{"compound": "theta-Al2O3", "space_group": "C2/m", "system": "interstitial H next to interstitial H, charge -1, spin 1/2, about C1 symmetry", "method": "r2SCAN on HSE06 geometries", "remark": "this charge is never the stable one", "combined contribution of all aluminum atoms to the net spin magnetisation [electrons]": 0.07, "combined contribution of all hydrogen atoms to the net spin magnetisation [electrons]": 0.51, "combined contribution of all oxygen atoms to the net spin magnetisation [electrons]": 0.42}